{"compound": "Ti3CN2", "space_group": "P-3m1", "system": "(10-10) surface, 7.8 Å film", "method": "PBEsol", "average nearest-neighbor distance ⟨dNN⟩ [Å]": 1.972, "z_max − z_min of the slab's atomic positions [Å]": 6.548, "minimum atomic pair distance r_min [Å]": 1.886}
{"compound": "ordered Sn0.5Ge0.5O2(100) surface", "space_group": "Pmn21, #31", "system": "d_slab = 4.6 Å", "method": "PBE", "average nearest-neighbor distance ⟨dNN⟩ [Å]": 1.823, "z_max − z_min of the slab's atomic positions [Å]": 4.993, "minimum atomic pair distance r_min [Å]": 1.656}
{"compound": "GeSiN2O(010) surface", "space_group": "Cc, #9", "system": "d_slab = 5.6 Å", "method": "PBEsol", "average nearest-neighbor distance ⟨dNN⟩ [Å]": 1.676, "z_max − z_min of the slab's atomic positions [Å]": 4.344, "minimum atomic pair distance r_min [Å]": 1.624}
{"compound": "ordered PbS0.8Se0.2(110) surface", "space_group": "I4/mmm, #139", "system": "d_slab = 5.9 Å", "method": "LDA", "average nearest-neighbor distance ⟨dNN⟩ [Å]": 2.695, "z_max − z_min of the slab's atomic positions [Å]": 2.914, "minimum atomic pair distance r_min [Å]": 2.665}
{"compound": "orthorhombic tridymite (silicon dioxide)", "space_group": "C2221, #20", "system": "(110) surface, d_slab = 8.7 Å", "method": "PBEsol", "average nearest-neighbor distance ⟨dNN⟩ [Å]": 1.617, "z_max − z_min of the slab's atomic positions [Å]": 5.433, "minimum atomic pair distance r_min [Å]": 1.589}
{"compound": "SbGa2P2As", "space_group": "Imm2", "system": "(100) surface, 7.8 Å film", "method": "PBE", "average nearest-neighbor distance ⟨dNN⟩ [Å]": 2.465, "z_max − z_min of the slab's atomic positions [Å]": 6.405, "minimum atomic pair distance r_min [Å]": 2.368}
{"compound": "alpha-zinc dichloride(110) surface", "system": "d_slab = 6.2 Å", "method": "PBE", "average nearest-neighbor distance ⟨dNN⟩ [Å]": 2.204, "z_max − z_min of the slab's atomic positions [Å]": 5.035, "minimum atomic pair distance r_min [Å]": 2.121}
{"compound": "B2 SiRu(110) surface", "system": "d_slab = 10.3 Å", "method": "PBEsol", "average nearest-neighbor distance ⟨dNN⟩ [Å]": 2.470, "z_max − z_min of the slab's atomic positions [Å]": 8.309, "minimum atomic pair distance r_min [Å]": 2.422}